Relaxed structures from a DFT study of SiH2(NEt2)2 adsorbed on W(110), with half a layer of O in threefold hollows (2×1)

They can include metastable forms and reference structures, such as a clean host or a free molecule. Learned potentials proposed many of the starting structures, and made any amorphous part.

A slab (C8H22N2O12SiW96), relaxed in r2SCAN+rVV10 with the first 48 atoms held:
141
Lattice="13.7798 0 0 -3.9889 12.308 0 0 0 32" pbc="T T F"
W 4.714 0.513 5
W 11.604 0.513 5
W 0.363 1.538 5
W 7.253 1.538 5
W 2.901 2.564 5
W 9.791 2.564 5
W 5.439 3.59 5
W 12.329 3.59 5
W 1.088 4.615 5
W 7.978 4.615 5
W 3.626 5.641 5
W 10.516 5.641 5
W -0.725 6.667 5
W 6.165 6.667 5
W 1.813 7.692 5
W 8.703 7.692 5
W -2.538 8.718 5
W 4.351 8.718 5
W 0 9.744 5
W 6.89 9.744 5
W 2.538 10.77 5
W 9.428 10.77 5
W -1.813 11.795 5
W 5.077 11.795 5
W 0 0 7.235
W 6.89 0 7.235
W 2.538 1.026 7.235
W 9.428 1.026 7.235
W 5.077 2.051 7.235
W 11.967 2.051 7.235
W 0.725 3.077 7.235
W 7.615 3.077 7.235
W 3.264 4.103 7.235
W 10.154 4.103 7.235
W -1.088 5.128 7.235
W 5.802 5.128 7.235
W 1.45 6.154 7.235
W 8.34 6.154 7.235
W 3.989 7.18 7.235
W 10.879 7.18 7.235
W -0.363 8.205 7.235
W 6.527 8.205 7.235
W 2.176 9.231 7.235
W 9.066 9.231 7.235
W -2.176 10.257 7.235
W 4.714 10.257 7.235
W 0.363 11.282 7.235
W 7.253 11.282 7.235
W 4.694 0.531 9.441
W 2.878 2.583 9.447
W 9.772 2.557 9.446
W 7.955 4.609 9.44
W 4.341 8.718 9.448
W 2.531 10.772 9.447
W 11.593 0.512 9.457
W 0.348 1.548 9.501
W 7.24 1.54 9.489
W 5.421 3.597 9.491
W 12.318 3.599 9.502
W 1.066 4.625 9.466
W 3.605 5.649 9.502
W 10.503 5.645 9.498
W -0.749 6.676 9.49
W 6.143 6.668 9.453
W 1.785 7.703 9.516
W 8.702 7.694 9.494
W -2.536 8.713 9.504
W 6.883 9.746 9.495
W -0.017 9.771 9.501
W 9.431 10.769 9.473
W -1.824 11.812 9.494
W 5.072 11.797 9.493
W 6.781 0.059 11.637
W 4.958 2.098 11.643
W 10.016 4.114 11.627
W 8.192 6.157 11.627
W 13.669 0.045 11.663
W 2.568 1.005 11.682
W 9.46 1.006 11.708
W 11.85 2.083 11.663
W 7.633 3.046 11.701
W 0.757 3.058 11.715
W 3.147 4.139 11.665
W -1.067 5.093 11.715
W 5.818 5.099 11.706
W 1.351 6.202 11.691
W 4.027 7.158 11.71
W 6.395 8.245 11.651
W 2.246 9.221 11.691
W 9.065 9.198 11.7
W 4.616 10.297 11.656
W 0.404 11.28 11.665
W 7.287 11.269 11.713
W 10.881 7.142 11.815
W -0.468 8.225 11.786
W -2.298 10.219 11.8
O 11.02 5.338 12.841
O 9.124 7.452 12.817
O 0.914 1.335 12.854
O 7.803 1.337 12.852
O -0.91 3.375 12.86
O 5.979 3.386 12.851
O 4.162 5.435 12.862
O 2.397 7.493 12.876
O 7.432 9.546 12.858
O 0.756 9.714 12.878
O 5.62 11.599 12.856
O -1.172 11.701 12.853
H -2.873 9.931 13.55
H -0.353 7.793 13.577
Si -1.552 8.921 14.012
H -1.091 6.118 14.524
N 11.221 7.608 14.595
H 3.95 0.145 14.759
H 9.485 8.765 14.762
H 8.833 6.284 14.931
H 11.147 5.595 15.137
H -2.328 11.341 15.106
C -1.916 6.414 15.177
N -0.854 9.877 15.25
C 10.032 8.04 15.367
H 0.796 8.612 15.394
H 1.204 10.306 15.409
C 3.457 0.03 15.723
C -1.458 11.125 15.731
C 9.087 6.922 15.777
C 0.474 9.581 15.789
H 2.868 0.93 15.908
H 8.163 7.364 16.152
H 10.371 8.579 16.263
H 0.235 12.281 16.495
H 9.501 6.297 16.569
C -1.382 6.575 16.592
H -0.524 7.242 16.619
H -1.838 10.977 16.752
H -1.06 5.599 16.96
H -2.134 6.959 17.283
C 0.53 9.564 17.313
H 1.51 9.209 17.64
H -0.231 8.912 17.742
H 0.385 10.559 17.734

A slab (C8H22N2O12SiW96), relaxed in r2SCAN+rVV10 with the first 48 atoms held:
141
Lattice="13.7798 0 0 -3.9889 12.308 0 0 0 32" pbc="T T F"
W 4.714 0.513 5
W 11.604 0.513 5
W 0.363 1.538 5
W 7.253 1.538 5
W 2.901 2.564 5
W 9.791 2.564 5
W 5.439 3.59 5
W 12.329 3.59 5
W 1.088 4.615 5
W 7.978 4.615 5
W 3.626 5.641 5
W 10.516 5.641 5
W -0.725 6.667 5
W 6.165 6.667 5
W 1.813 7.692 5
W 8.703 7.692 5
W -2.538 8.718 5
W 4.351 8.718 5
W 0 9.744 5
W 6.89 9.744 5
W 2.538 10.77 5
W 9.428 10.77 5
W -1.813 11.795 5
W 5.077 11.795 5
W 0 0 7.235
W 6.89 0 7.235
W 2.538 1.026 7.235
W 9.428 1.026 7.235
W 5.077 2.051 7.235
W 11.967 2.051 7.235
W 0.725 3.077 7.235
W 7.615 3.077 7.235
W 3.264 4.103 7.235
W 10.154 4.103 7.235
W -1.088 5.128 7.235
W 5.802 5.128 7.235
W 1.45 6.154 7.235
W 8.34 6.154 7.235
W 3.989 7.18 7.235
W 10.879 7.18 7.235
W -0.363 8.205 7.235
W 6.527 8.205 7.235
W 2.176 9.231 7.235
W 9.066 9.231 7.235
W -2.176 10.257 7.235
W 4.714 10.257 7.235
W 0.363 11.282 7.235
W 7.253 11.282 7.235
W 4.694 0.53 9.443
W 2.879 2.581 9.448
W 9.773 2.559 9.448
W 7.955 4.609 9.441
W 4.34 8.718 9.448
W 2.531 10.772 9.447
W 11.592 0.512 9.457
W 0.348 1.548 9.499
W 7.24 1.54 9.49
W 5.421 3.596 9.492
W 12.319 3.598 9.5
W 1.068 4.625 9.463
W 3.605 5.649 9.501
W 10.503 5.645 9.497
W -0.747 6.677 9.487
W 6.144 6.668 9.454
W 1.784 7.704 9.516
W 8.7 7.695 9.495
W -2.537 8.715 9.5
W 6.882 9.746 9.495
W -0.018 9.772 9.501
W 9.43 10.769 9.473
W -1.823 11.813 9.495
W 5.072 11.797 9.494
W 6.78 0.056 11.639
W 4.96 2.097 11.643
W 10.018 4.117 11.627
W 8.193 6.157 11.634
W 13.668 0.046 11.658
W 2.571 1.001 11.686
W 9.461 1.007 11.71
W 11.85 2.085 11.664
W 7.634 3.047 11.702
W 0.759 3.059 11.712
W 3.147 4.139 11.664
W -1.061 5.095 11.709
W 5.818 5.098 11.706
W 1.35 6.202 11.689
W 4.025 7.157 11.71
W 6.393 8.246 11.652
W 2.242 9.217 11.689
W 9.061 9.198 11.703
W 4.614 10.297 11.657
W 0.403 11.274 11.671
W 7.286 11.27 11.714
W 10.87 7.139 11.793
W -0.48 8.225 11.791
W -2.301 10.221 11.795
O 0.913 1.341 12.849
O 11.045 5.355 12.833
O 9.125 7.446 12.826
O 7.803 1.337 12.853
O -0.909 3.377 12.858
O 5.98 3.385 12.852
O 4.162 5.435 12.861
O 2.394 7.493 12.876
O 7.429 9.547 12.859
O 0.743 9.689 12.875
O 5.619 11.6 12.857
O -1.157 11.703 12.869
H -2.934 9.932 13.517
H -0.435 7.786 13.572
Si -1.623 8.934 14.015
H -1.166 6.131 14.608
H -2.818 11.879 14.589
N 11.165 7.638 14.653
H 9.518 8.909 14.884
H 1.79 10.559 14.873
H 10.266 5.076 14.962
N -0.851 9.838 15.246
C -1.916 6.509 15.307
H 9.211 7.25 15.315
H 0.619 8.349 15.302
C 9.955 8.046 15.392
H -0.511 11.906 15.466
C -2.622 11.621 15.626
C 10.964 5.36 15.745
C -1.199 11.133 15.831
C 0.356 9.259 15.851
C 1.571 10.18 15.871
H 11.589 4.493 15.962
H -3.364 10.895 15.958
H 1.225 0.223 16.212
H -1.362 6.88 16.182
H 2.441 9.623 16.225
H 1.429 11.03 16.54
H 10.398 5.595 16.646
C 10.205 8.39 16.86
H 0.124 8.952 16.884
H -1.018 11.044 16.913
H -2.757 9.102 16.97
H 9.302 8.832 17.286
H 10.449 7.508 17.451

A slab (C8H22N2O12SiW96), relaxed in r2SCAN+rVV10 with the first 48 atoms held:
141
Lattice="13.7798 0 0 -3.9889 12.308 0 0 0 32" pbc="T T F"
W 4.714 0.513 5
W 11.604 0.513 5
W 0.363 1.538 5
W 7.253 1.538 5
W 2.901 2.564 5
W 9.791 2.564 5
W 5.439 3.59 5
W 12.329 3.59 5
W 1.088 4.615 5
W 7.978 4.615 5
W 3.626 5.641 5
W 10.516 5.641 5
W -0.725 6.667 5
W 6.165 6.667 5
W 1.813 7.692 5
W 8.703 7.692 5
W -2.538 8.718 5
W 4.351 8.718 5
W 0 9.744 5
W 6.89 9.744 5
W 2.538 10.77 5
W 9.428 10.77 5
W -1.813 11.795 5
W 5.077 11.795 5
W 0 0 7.235
W 6.89 0 7.235
W 2.538 1.026 7.235
W 9.428 1.026 7.235
W 5.077 2.051 7.235
W 11.967 2.051 7.235
W 0.725 3.077 7.235
W 7.615 3.077 7.235
W 3.264 4.103 7.235
W 10.154 4.103 7.235
W -1.088 5.128 7.235
W 5.802 5.128 7.235
W 1.45 6.154 7.235
W 8.34 6.154 7.235
W 3.989 7.18 7.235
W 10.879 7.18 7.235
W -0.363 8.205 7.235
W 6.527 8.205 7.235
W 2.176 9.231 7.235
W 9.066 9.231 7.235
W -2.176 10.257 7.235
W 4.714 10.257 7.235
W 0.363 11.282 7.235
W 7.253 11.282 7.235
W 4.694 0.516 9.453
W 11.587 0.517 9.457
W 0.351 1.544 9.497
W 7.24 1.548 9.493
W 2.884 2.566 9.461
W 9.774 2.573 9.455
W 5.426 3.596 9.5
W 12.316 3.595 9.499
W 1.069 4.62 9.458
W 7.961 4.617 9.459
W 3.613 5.644 9.495
W 10.502 5.648 9.499
W -0.744 6.669 9.46
W 6.147 6.67 9.457
W 1.803 7.697 9.498
W 8.69 7.698 9.498
W -2.556 8.722 9.459
W 4.34 8.724 9.465
W -0.012 9.75 9.496
W 6.865 9.755 9.51
W 2.53 10.771 9.463
W 9.413 10.771 9.457
W -1.826 11.8 9.5
W 5.07 11.804 9.503
W 6.768 0.064 11.628
W 13.662 0.042 11.657
W 2.569 1.008 11.713
W 9.458 0.999 11.703
W 4.962 2.095 11.668
W 11.851 2.096 11.66
W 0.754 3.057 11.712
W 7.647 3.06 11.712
W 3.144 4.145 11.663
W 10.04 4.143 11.66
W -1.062 5.108 11.712
W 5.835 5.109 11.709
W 1.328 6.188 11.66
W 8.222 6.196 11.662
W 4.014 7.152 11.7
W 10.905 7.162 11.715
W -0.49 8.242 11.657
W 6.407 8.242 11.665
W 2.185 9.203 11.695
W 9.095 9.212 11.71
W -2.292 10.3 11.666
W 0.39 11.268 11.702
W 7.283 11.265 11.707
W 4.588 10.27 11.752
O 0.55 9.542 12.85
O 0.912 1.338 12.857
O 7.81 1.339 12.855
O -0.901 3.39 12.859
O 5.982 3.389 12.86
O 4.182 5.44 12.86
O 11.058 5.443 12.859
O 2.372 7.481 12.858
O 9.243 7.492 12.863
O 7.446 9.544 12.862
O -1.263 11.595 12.864
O 5.693 11.638 12.89
H 3.653 10.037 13.427
H 6.349 7.256 14.3
H 1.72 11.76 14.328
Si 3.917 10.383 15.017
H 4.389 11.776 14.983
H 3.964 7.617 15.127
H 0.43 10.878 15.099
H 1.509 7.669 15.154
H 5.699 5.952 15.294
C 6.01 6.998 15.309
C 1.407 11.329 15.293
H 0.098 8.682 15.432
H 7.18 9.294 15.502
N 5.083 9.311 15.598
C 4.841 7.87 15.734
N 2.361 10.283 15.675
H 6.457 10.864 15.736
C 0.959 8.219 15.918
H 4.558 0.882 15.982
H 6.866 7.092 15.979
C 6.385 9.817 16.041
C 5.29 0.143 16.314
H 6.252 0.644 16.438
C 1.847 9.262 16.584
H 0.587 7.512 16.662
H 4.581 7.623 16.773
H 2.697 8.777 17.068
H 0.982 12.074 17.287
H 1.292 9.768 17.381
C 6.583 9.698 17.545
H 7.56 10.094 17.829
H 6.539 8.658 17.873
H 5.815 10.257 18.083

A slab (C8H22N2O12SiW96), relaxed in r2SCAN+rVV10 with the first 48 atoms held:
141
Lattice="13.7798 0 0 -3.9889 12.308 0 0 0 32" pbc="T T F"
W 4.714 0.513 5
W 11.604 0.513 5
W 0.363 1.538 5
W 7.253 1.538 5
W 2.901 2.564 5
W 9.791 2.564 5
W 5.439 3.59 5
W 12.329 3.59 5
W 1.088 4.615 5
W 7.978 4.615 5
W 3.626 5.641 5
W 10.516 5.641 5
W -0.725 6.667 5
W 6.165 6.667 5
W 1.813 7.692 5
W 8.703 7.692 5
W -2.538 8.718 5
W 4.351 8.718 5
W 0 9.744 5
W 6.89 9.744 5
W 2.538 10.77 5
W 9.428 10.77 5
W -1.813 11.795 5
W 5.077 11.795 5
W 0 0 7.235
W 6.89 0 7.235
W 2.538 1.026 7.235
W 9.428 1.026 7.235
W 5.077 2.051 7.235
W 11.967 2.051 7.235
W 0.725 3.077 7.235
W 7.615 3.077 7.235
W 3.264 4.103 7.235
W 10.154 4.103 7.235
W -1.088 5.128 7.235
W 5.802 5.128 7.235
W 1.45 6.154 7.235
W 8.34 6.154 7.235
W 3.989 7.18 7.235
W 10.879 7.18 7.235
W -0.363 8.205 7.235
W 6.527 8.205 7.235
W 2.176 9.231 7.235
W 9.066 9.231 7.235
W -2.176 10.257 7.235
W 4.714 10.257 7.235
W 0.363 11.282 7.235
W 7.253 11.282 7.235
W 4.696 0.532 9.444
W 2.88 2.589 9.447
W 7.952 4.6 9.446
W 10.504 5.615 9.447
W 11.592 0.509 9.459
W 0.351 1.542 9.498
W 7.243 1.541 9.493
W 9.774 2.55 9.453
W 5.417 3.594 9.482
W 12.318 3.588 9.495
W 1.063 4.625 9.459
W 3.607 5.652 9.495
W -0.761 6.684 9.503
W 6.14 6.67 9.476
W 1.774 7.709 9.517
W 8.695 7.697 9.488
W -2.53 8.716 9.484
W 4.34 8.722 9.459
W -0.022 9.757 9.525
W 6.866 9.75 9.496
W 2.525 10.777 9.452
W 9.426 10.769 9.477
W -1.817 11.818 9.49
W 5.067 11.797 9.5
W 4.966 2.131 11.629
W 10.044 4.149 11.633
W 8.256 6.12 11.583
W 9.052 9.234 11.644
W 6.776 0.065 11.651
W 13.676 0.056 11.68
W 2.575 1.026 11.685
W 9.468 0.997 11.71
W 11.861 2.08 11.663
W 7.643 3.048 11.705
W 0.756 3.07 11.707
W 3.153 4.174 11.663
W -1.081 5.109 11.717
W 5.788 5.112 11.727
W 1.321 6.195 11.67
W 3.941 7.186 11.688
W 6.393 8.207 11.712
W 2.21 9.242 11.691
W 4.613 10.271 11.663
W 0.405 11.299 11.68
W 7.274 11.258 11.705
W 10.823 7.149 11.751
W -2.297 10.253 11.75
W -0.484 8.233 11.884
H 9.254 7.416 12.688
O 7.809 1.334 12.853
O 0.917 1.355 12.852
O -0.898 3.372 12.852
O 6.026 3.391 12.868
O 11.079 5.327 12.898
O 4.145 5.499 12.87
O 6.815 6.524 12.901
O 2.323 7.513 12.873
O 7.498 9.548 12.871
O 0.653 9.678 12.866
O 5.614 11.584 12.854
O -1.143 11.737 12.874
H -2.385 10.045 13.591
Si -2.563 8.476 13.817
H -1.098 6.025 14.221
N -0.897 8.104 14.374
H 8.753 11.157 14.565
H -0.453 10.107 14.8
H 0.437 6.564 14.88
C -0.643 6.738 14.905
H 9.259 6.795 14.862
H 8.049 8.063 14.895
H 1.746 8.755 14.865
N 10.058 8.704 15.072
C -0.347 9.142 15.295
C 8.992 7.736 15.352
H -2.882 10.541 15.587
C 8.773 10.798 15.597
C 1.097 8.934 15.719
C 10.014 9.95 15.842
H 7.851 10.24 15.768
H -0.987 9.166 16.186
H 1.444 9.834 16.231
C -1.201 6.465 16.294
H 11.498 6.604 16.309
H 8.777 11.665 16.26
H 1.209 8.1 16.413
H -0.99 5.427 16.557
C 8.757 7.472 16.833
H 8.03 6.665 16.939
H 10.104 9.72 16.911
H -0.762 7.101 17.063
H 9.675 7.175 17.344
H 8.353 8.347 17.343

A slab (C8H22N2O12SiW96), relaxed in rev-vdW-DF2 with the first 48 atoms held:
141
Lattice="13.8253 0 0 -4.0021 12.3486 0 0 0 32.1056" pbc="T T F"
W 4.73 0.515 5.017
W 11.642 0.515 5.017
W 0.364 1.543 5.017
W 7.277 1.543 5.017
W 2.911 2.573 5.017
W 9.823 2.573 5.017
W 5.457 3.602 5.017
W 12.37 3.602 5.017
W 1.092 4.63 5.017
W 8.004 4.63 5.017
W 3.638 5.66 5.017
W 10.551 5.66 5.017
W -0.727 6.689 5.017
W 6.185 6.689 5.017
W 1.819 7.717 5.017
W 8.732 7.717 5.017
W -2.546 8.747 5.017
W 4.365 8.747 5.017
W 0 9.776 5.017
W 6.913 9.776 5.017
W 2.546 10.806 5.017
W 9.459 10.806 5.017
W -1.819 11.834 5.017
W 5.094 11.834 5.017
W 0 0 7.259
W 6.913 0 7.259
W 2.546 1.029 7.259
W 9.459 1.029 7.259
W 5.094 2.058 7.259
W 12.007 2.058 7.259
W 0.727 3.087 7.259
W 7.64 3.087 7.259
W 3.275 4.117 7.259
W 10.188 4.117 7.259
W -1.092 5.145 7.259
W 5.821 5.145 7.259
W 1.455 6.174 7.259
W 8.367 6.174 7.259
W 4.002 7.204 7.259
W 10.915 7.204 7.259
W -0.364 8.232 7.259
W 6.548 8.232 7.259
W 2.183 9.262 7.259
W 9.096 9.262 7.259
W -2.183 10.291 7.259
W 4.73 10.291 7.259
W 0.364 11.319 7.259
W 7.277 11.319 7.259
W 4.707 0.535 9.468
W 11.631 0.514 9.486
W 7.263 1.545 9.518
W 0.349 1.552 9.53
W 2.885 2.593 9.476
W 9.803 2.565 9.475
W 5.437 3.609 9.521
W 12.358 3.61 9.533
W 1.067 4.641 9.495
W 7.98 4.624 9.468
W 3.614 5.668 9.532
W 10.538 5.663 9.529
W -0.753 6.699 9.52
W 6.162 6.692 9.482
W 1.788 7.728 9.545
W 8.73 7.719 9.521
W -2.545 8.742 9.535
W 4.352 8.747 9.476
W -0.022 9.8 9.531
W 6.905 9.778 9.525
W 2.536 10.809 9.476
W 9.463 10.806 9.503
W -1.83 11.849 9.526
W 5.088 11.835 9.522
W 13.71 0.048 11.7
W 6.795 0.065 11.672
W 2.57 1.01 11.717
W 9.484 1.01 11.741
W 4.967 2.111 11.68
W 11.882 2.091 11.701
W 0.752 3.069 11.749
W 7.651 3.059 11.732
W 10.045 4.13 11.666
W 3.148 4.157 11.703
W 5.828 5.119 11.737
W 1.348 6.224 11.726
W 8.211 6.179 11.659
W 4.03 7.185 11.743
W 6.407 8.278 11.687
W 9.092 9.231 11.732
W 2.242 9.255 11.721
W 4.622 10.336 11.692
W 0.394 11.325 11.697
W 7.305 11.308 11.746
W -1.076 5.11 11.751
W -0.475 8.249 11.827
W -2.309 10.251 11.847
W 10.911 7.163 11.852
O 0.918 1.345 12.899
O 7.829 1.347 12.897
O -0.913 3.389 12.907
O 5.999 3.403 12.895
O 11.057 5.356 12.892
O 4.176 5.46 12.906
O 2.403 7.528 12.92
O 9.15 7.479 12.855
O 7.458 9.58 12.901
O 0.739 9.753 12.912
O 5.639 11.64 12.901
O -1.17 11.745 12.911
H -0.331 7.814 13.634
H -2.916 9.947 13.583
Si -1.552 8.932 14.067
H -1.024 6.213 14.634
N 11.241 7.625 14.659
H 9.466 8.741 14.817
H 8.885 6.202 14.896
H 2.698 0.291 15.042
H 11.261 5.593 15.198
H 1.058 9.07 15.188
C -1.893 6.46 15.264
H 1.02 10.827 15.295
C 10.018 8 15.413
N -0.87 9.859 15.354
C 0.557 9.906 15.698
H -2.759 10.713 15.665
C 9.091 6.839 15.765
H 8.133 7.247 16.118
C -1.745 10.784 16.092
C -1.319 12.253 16.068
H 10.318 8.511 16.347
H 3.678 0.054 16.51
H 9.498 6.208 16.567
H 1.966 0.499 16.654
C -1.421 6.658 16.703
H -0.7 7.481 16.774
H -0.93 5.735 17.046
H -1.833 10.444 17.142
C 0.846 9.821 17.197
H 1.936 9.821 17.348
H 11.574 6.87 17.392
H 0.443 8.904 17.648
H 0.439 10.677 17.753

A slab (C8H22N2O12SiW96), relaxed in vdW-DF2 with the first 48 atoms held:
141
Lattice="14.1464 0 0 -4.095 12.6354 0 0 0 32.8512" pbc="T T F"
W 4.839 0.527 5.133
W 11.913 0.527 5.133
W 0.373 1.579 5.133
W 7.446 1.579 5.133
W 2.978 2.632 5.133
W 10.051 2.632 5.133
W 5.584 3.686 5.133
W 12.657 3.686 5.133
W 1.117 4.738 5.133
W 8.19 4.738 5.133
W 3.722 5.791 5.133
W 10.796 5.791 5.133
W -0.744 6.844 5.133
W 6.329 6.844 5.133
W 1.861 7.897 5.133
W 8.934 7.897 5.133
W -2.606 8.95 5.133
W 4.467 8.95 5.133
W 0 10.003 5.133
W 7.073 10.003 5.133
W 2.605 11.056 5.133
W 9.679 11.056 5.133
W -1.861 12.109 5.133
W 5.212 12.109 5.133
W 0 0 7.427
W 7.073 0 7.427
W 2.606 1.053 7.427
W 9.679 1.053 7.427
W 5.212 2.106 7.427
W 12.285 2.106 7.427
W 0.744 3.159 7.427
W 7.818 3.159 7.427
W 3.351 4.212 7.427
W 10.424 4.212 7.427
W -1.117 5.264 7.427
W 5.956 5.264 7.427
W 1.489 6.318 7.427
W 8.562 6.318 7.427
W 4.095 7.371 7.427
W 11.168 7.371 7.427
W -0.373 8.423 7.427
W 6.701 8.423 7.427
W 2.234 9.476 7.427
W 9.307 9.476 7.427
W -2.234 10.53 7.427
W 4.839 10.53 7.427
W 0.373 11.582 7.427
W 7.446 11.582 7.427
W 4.816 0.548 9.689
W 11.901 0.525 9.71
W 7.433 1.582 9.744
W 10.033 2.629 9.701
W 2.952 2.653 9.697
W 5.566 3.695 9.746
W 1.093 4.747 9.714
W 8.166 4.732 9.694
W 6.304 6.847 9.704
W -0.765 6.855 9.736
W 8.93 7.9 9.741
W 4.453 8.949 9.697
W -2.602 8.951 9.749
W 7.064 10.007 9.749
W 2.595 11.06 9.697
W 9.684 11.058 9.727
W 5.206 12.111 9.748
W 0.361 1.588 9.757
W 12.648 3.693 9.757
W 3.7 5.801 9.756
W 10.787 5.796 9.752
W 1.83 7.909 9.771
W -0.023 10.026 9.764
W -1.871 12.122 9.76
W 6.945 0.066 11.944
W 5.075 2.159 11.95
W 8.395 6.321 11.939
W 14.019 0.042 11.978
W 2.65 1.037 11.996
W 9.727 1.033 12.021
W 12.151 2.134 11.976
W 0.788 3.138 12.027
W 7.852 3.131 12.014
W 10.273 4.227 11.951
W 3.212 4.251 11.975
W -1.08 5.226 12.025
W 5.983 5.237 12.016
W 1.365 6.358 11.997
W 4.138 7.35 12.02
W 6.546 8.465 11.962
W 9.319 9.438 12.001
W 2.309 9.467 11.994
W 4.72 10.57 11.966
W 0.424 11.591 11.974
W 7.495 11.568 12.023
W 11.167 7.315 12.063
W -0.527 8.423 12.115
W -2.375 10.468 12.138
O 9.4 7.644 13.134
O 0.942 1.364 13.181
O 8.019 1.369 13.177
O -0.928 3.46 13.187
O 6.147 3.473 13.176
O 11.335 5.507 13.172
O 4.277 5.576 13.186
O 2.449 7.688 13.196
O 7.64 9.789 13.179
O 0.755 9.966 13.175
O 5.777 11.898 13.18
O -1.193 12.016 13.186
H -0.446 8.038 14.008
H -2.775 10.164 13.996
Si -1.585 9.109 14.526
N 11.461 7.91 15.202
H 9.739 9.123 15.227
H -1.187 6.431 15.254
H 8.968 6.662 15.306
H 3.243 0.208 15.414
H 1.108 9.104 15.458
H 11.367 5.853 15.666
N -0.751 10.04 15.726
H 1.222 10.839 15.657
C -2.088 6.685 15.816
C 10.204 8.377 15.874
C 0.704 9.944 16.023
H -2.529 11.102 16.097
C 9.173 7.274 16.182
C -0.923 12.493 16.443
H 8.239 7.75 16.489
C -1.511 11.068 16.494
H 10.458 8.89 16.813
H 0.067 12.543 16.9
H 2.516 0.534 16.996
H 9.495 6.622 16.995
C -1.724 6.808 17.311
H -1.019 7.622 17.479
C 1.041 9.746 17.515
H -1.6 10.748 17.542
H -1.261 5.876 17.645
H 2.126 9.675 17.623
H 11.545 6.985 17.935
H 0.602 8.829 17.911
H 0.702 10.58 18.132

A slab (C8H22N2O12SiW96), relaxed in rev-vdW-DF2 with the first 48 atoms held:
141
Lattice="13.8253 0 0 -4.0021 12.3486 0 0 0 32.1056" pbc="T T F"
W 4.73 0.515 5.017
W 11.642 0.515 5.017
W 0.364 1.543 5.017
W 7.277 1.543 5.017
W 2.911 2.573 5.017
W 9.823 2.573 5.017
W 5.457 3.602 5.017
W 12.37 3.602 5.017
W 1.092 4.63 5.017
W 8.004 4.63 5.017
W 3.638 5.66 5.017
W 10.551 5.66 5.017
W -0.727 6.689 5.017
W 6.185 6.689 5.017
W 1.819 7.717 5.017
W 8.732 7.717 5.017
W -2.546 8.747 5.017
W 4.365 8.747 5.017
W 0 9.776 5.017
W 6.913 9.776 5.017
W 2.546 10.806 5.017
W 9.459 10.806 5.017
W -1.819 11.834 5.017
W 5.094 11.834 5.017
W 0 0 7.259
W 6.913 0 7.259
W 2.546 1.029 7.259
W 9.459 1.029 7.259
W 5.094 2.058 7.259
W 12.007 2.058 7.259
W 0.727 3.087 7.259
W 7.64 3.087 7.259
W 3.275 4.117 7.259
W 10.188 4.117 7.259
W -1.092 5.145 7.259
W 5.821 5.145 7.259
W 1.455 6.174 7.259
W 8.367 6.174 7.259
W 4.002 7.204 7.259
W 10.915 7.204 7.259
W -0.364 8.232 7.259
W 6.548 8.232 7.259
W 2.183 9.262 7.259
W 9.096 9.262 7.259
W -2.183 10.291 7.259
W 4.73 10.291 7.259
W 0.364 11.319 7.259
W 7.277 11.319 7.259
W 4.708 0.535 9.473
W 11.628 0.511 9.488
W 0.351 1.546 9.528
W 7.265 1.546 9.523
W 2.887 2.599 9.476
W 9.805 2.558 9.483
W 5.434 3.606 9.511
W 12.357 3.6 9.525
W 1.064 4.642 9.489
W 7.976 4.614 9.474
W 10.537 5.633 9.476
W 3.619 5.67 9.526
W -0.767 6.707 9.532
W 6.161 6.694 9.505
W 1.778 7.735 9.547
W 8.724 7.722 9.516
W -2.54 8.745 9.513
W 4.352 8.751 9.488
W 6.887 9.781 9.526
W 2.531 10.814 9.481
W 9.457 10.806 9.506
W 5.083 11.835 9.53
W -1.825 11.855 9.521
W -0.024 9.788 9.555
W 8.284 6.139 11.618
W 6.79 0.069 11.686
W 13.715 0.061 11.716
W 2.577 1.033 11.718
W 9.491 1.001 11.743
W 4.975 2.146 11.666
W 11.893 2.087 11.699
W 0.75 3.081 11.739
W 7.662 3.061 11.739
W 3.153 4.191 11.7
W 10.071 4.167 11.671
W 1.313 6.22 11.707
W 3.948 7.21 11.723
W 6.403 8.235 11.75
W 2.208 9.275 11.723
W 9.081 9.267 11.675
W 4.621 10.307 11.701
W 0.398 11.338 11.713
W 7.293 11.296 11.738
W -1.096 5.127 11.751
W 5.8 5.135 11.762
W 10.857 7.18 11.793
W -2.307 10.288 11.79
W -0.49 8.261 11.919
H 9.274 7.451 12.726
O 7.832 1.342 12.897
O 0.923 1.366 12.898
O -0.903 3.387 12.897
O 6.043 3.407 12.914
O 11.107 5.353 12.947
O 4.154 5.516 12.916
O 6.838 6.547 12.943
O 2.334 7.544 12.917
O 7.522 9.581 12.911
O 0.649 9.714 12.91
O 5.632 11.624 12.898
O -1.154 11.78 12.919
H -2.374 10.064 13.648
Si -2.576 8.491 13.883
H -1.09 6.039 14.264
N -0.898 8.125 14.445
H 8.762 11.197 14.646
H 0.455 6.581 14.928
H 9.238 6.841 14.886
H 1.768 8.785 14.922
H -0.446 10.138 14.866
C -0.634 6.752 14.96
H 8.044 8.139 14.988
N 10.077 8.738 15.139
C 8.997 7.777 15.416
C -0.337 9.165 15.364
H -2.885 10.578 15.645
C 8.808 10.847 15.689
C 1.114 8.959 15.784
C 10.05 9.987 15.913
H 7.877 10.302 15.897
H -0.975 9.193 16.267
H 1.461 9.865 16.303
H 8.842 11.73 16.345
C -1.183 6.455 16.354
H 11.552 6.574 16.379
H 1.233 8.116 16.48
H -0.949 5.41 16.608
C 8.79 7.467 16.897
H 8.034 6.674 16.994
H 10.155 9.755 16.99
H -0.746 7.095 17.134
H 9.715 7.12 17.379
H 8.423 8.341 17.454
